{"compound": "HfSn3S8", "space_group": "R-3m, #166", "method": "B3LYP", "calculated band gap E_g [eV]": 1.90}
{"compound": "ordered Sn0.75Ge0.25Se", "space_group": "I4/mmm, #139", "method": "HSE06", "calculated band gap E_g [eV]": 0.00}
{"compound": "Mg2ZnO3", "space_group": "P-3m1", "method": "HSE06@PBE", "calculated band gap E_g [eV]": 4.68}
{"compound": "LiRuIn2", "space_group": "Fm-3m", "system": "+3% biaxial strain in the (110) plane", "method": "LDA", "calculated band gap E_g [eV]": 0.00}
{"compound": "Ta2O5", "space_group": "Cm", "method": "PBE0@PBE", "calculated band gap E_g [eV]": 5.60, "measured": "Ta2O5 (phase not stated): band gap 4.0 eV"}
{"compound": "SrPbTi2O6", "space_group": "P4/mmm", "system": "on the lattice of SrCaTi2O6", "method": "HSE03", "calculated band gap E_g [eV]": 3.00, "measured": "Pb0.5Sr0.5TiO3 (alloy): optical gap 3.55 eV (film)"}
{"compound": "Hf2P3I3", "space_group": "Pm, #6", "system": "ε_biax = +1.6% in the (001) plane", "method": "PBE", "calculated band gap E_g [eV]": 0.00}
{"compound": "TiSn2Se6", "system": "2D sheet, uniaxial strain of +3% parallel to the shortest primitive vector, no Poisson relaxation", "method": "HSE06", "calculated band gap E_g [eV]": 0.77}